{"formula": "In₂MgLi₅", "sg": "P4₂/mcm", "xc": "DFT-r2SCAN", "density [g/cm³]": 3.17, "cohesive energy [eV/atom]": 2.09, "states at Fermi level [per eV per atom]": 0.324}
{"formula": "AlNi₃Li₂O₆", "sg": "C2", "xc": "HSE06, on the structure from r²SCAN+U, of the electrons alone, at long wavelengths", "birefringence": 0.182, "refractive index": 2.175}
{"formula": "Ga₂AgNaO₄", "sg": "I-4", "xc": "r²SCANh", "static dielectric constant": 8}
{"formula": "Al₂GeTe", "sg": "I-42d", "case": "temperature: 300, mass of: Te, mass: 72.6", "xc": "Boltzmann equation in r²SCAN, with Te's mass set to 72.6", "share of the lattice thermal conductivity that is tunnelling between modes at 300 K by the Boltzmann equation in r2SCAN, with one element's mass changed [%]": 1.00, "share of the heat-carrying phonons' scattering that is by four-phonon collisions at 300 K by the Boltzmann equation in r2SCAN, with one element's mass changed [%]": 10.0, "free path beyond which half of the heat is carried at 300 K by the Boltzmann equation in r2SCAN, with one element's mass changed [nm]": 362.6, "lattice thermal conductivity along a at 300 K by the Boltzmann equation in r2SCAN, with one element's mass changed [W/(m K)]": 24.65, "lattice thermal conductivity along b at 300 K by the Boltzmann equation in r2SCAN, with one element's mass changed [W/(m K)]": 24.65, "lattice thermal conductivity along c at 300 K by the Boltzmann equation in r2SCAN, with one element's mass changed [W/(m K)]": 22.75}
{"formula": "Zn9Mn3(PO4)8", "sg": "P-1", "xc": "r²SCAN, with a whole hole", "cross-section at the first peak of the P K edge with a whole hole [Mb]": 0.655, "first peak of the P K edge with a whole hole [eV]": 2152.47, "first inflection of the P K edge with a whole hole [eV]": 2151.2, "tallest peak of the P K edge with a whole hole [eV]": 2152.5}
{"formula": "LiNbO3-type zinc metastannate", "xc": "DFT-r2SCAN", "shear modulus [GPa]": 85, "Young's modulus [GPa]": 221.4}
{"formula": "Mg₂GeS₄", "sg": "I-4", "xc": "TASK", "calculated excess of the least direct gap over the band gap in TASK [eV]": 0.06}
{"formula": "PdMgSr₃", "sg": "Cm", "xc": "DFT-r2SCAN", "volume [Å³/atom]": 39}
{"formula": "ZrPbO₄", "sg": "Pnc2", "xc": "DFT-r2SCAN", "net magnetic moment [μB/atom]": 0.0}
{"formula": "Zr₆N", "sg": "P-31m", "xc": "DFT-r2SCAN", "phonon-limited resistivity at 300 K along the best direction in r2SCAN, with any correction for spin-orbit coupling [μΩ cm]": 78.29}
{"formula": "chalcopyrite BeSiAs2", "sg": "I-42d", "xc": "r²SCAN, from the elastic constants", "longitudinal sound speed of a polycrystal [km/s]": 6.42, "shear sound speed of a polycrystal [km/s]": 3.95, "Debye temperature from the elastic constants [K]": 484}
{"formula": "Hf₅YN₆", "sg": "C2/m", "case": "(1 0 -1) slab", "xc": "DFT-r2SCAN", "work function [eV]": 1.9}